DFT results

According to r²SCAN, monoclinic Ag11NaSb4O16 (space group No. 3) (remark: doubtful: the cell and its end members may not have kept one structure) has an enthalpy of mixing ΔH_mix from the P4122 end members Ag3SbO4 and Na3SbO4 of 0.480 meV per atom.